crystal  space group  case  method  calculated bandgap energy [eV]  observed
InSc2GaN4  I-4m2, No. 119  sheared by +1.5% between the [100] and [001] axes  LDA  1.46  -
SnAsBr  P3m1, No. 156  -  HSE06@PBE  0.78  -
PtS2  P-3m1, No. 164  biaxially strained by -1.6% in the (0001) plane  PBE+SOC  0.16  unstrained PtS2 (P-3m1): band gap = 0.95 eV (layer-type structure)
marcasite-type RuAs2  Pnnm, No. 58  -  HSE06  1.06  band gap = 0.8 eV